Simulation summary

MoNbB<sub>2</sub> [Pmc2<sub>1</sub>, no. 26] by r2SCAN+SOC -> electronic density of states near the Fermi level (within about 0.2 eV) 0.403 states/eV per atom
Cd4Cu [I4/mmm] by BEEF-vdW -> electronic density of states near the Fermi level (within about 0.2 eV) 0.378 states/eV per atom